formula & space group & method & result & experiment \\
\hline
tetragonal Pb$_2$CsBr$_5$ & I4/mcm & r2SCAN+rVV10 & crystal density 5.88 g cm⁻³; E$_{hull}$ (compound itself excluded from the hull) -17 meV per atom; E$_{coh}$ 3.14 eV/atom & - \\
orthorhombic FeN$_2$ & Pnnm & DFT (r2SCAN) & crystal density 5.77 g cm⁻³; E$_{hull}$ (compound itself excluded from the hull) 262 meV per atom; E$_{coh}$ 4.58 eV/atom; DOS at E$_F$ 0.22 per eV per atom & - \\
Sr2Sn & Pnma & DFT (r2SCAN) & crystal density 4.25 g cm⁻³; E$_{hull}$ (compound itself excluded from the hull) -65 meV per atom; E$_{coh}$ 3.04 eV/atom & density = 4.29 g/cm³ (NiSiTi type, X-ray diffraction) \\
hexagonal PtCs$_3$I & P$\bar{6}$m2 & r2SCAN+rVV10 & crystal density 5.23 g cm⁻³; E$_{hull}$ (compound itself excluded from the hull) 94 meV per atom; E$_{coh}$ 2.68 eV/atom & - \\
tetragonal CoO$_2$ & I$\bar{4}$2d & r2SCAN+U+rVV10 & crystal density 2.94 g cm⁻³ & - \\
ZnSn2Cl6 & C2 & r2SCAN+rVV10 & crystal density 3.50 g cm⁻³; E$_{hull}$ (compound itself excluded from the hull) 66 meV per atom; E$_{coh}$ 3.05 eV/atom & - \\
rhombohedral Cu$_4$CaP$_2$ & R$\bar{3}$m & DFT (r2SCAN) & crystal density 5.74 g cm⁻³; E$_{hull}$ (compound itself excluded from the hull) 38 meV per atom; E$_{coh}$ 3.97 eV/atom; DOS at E$_F$ 0.19 per eV per atom & - \\
BaYMn2O5 & P4/nmm & r2SCAN+U & crystal density 5.86 g cm⁻³; E$_{hull}$ (compound itself excluded from the hull) -30 meV per atom; DOS at E$_F$ 0.07 per eV per atom & - \\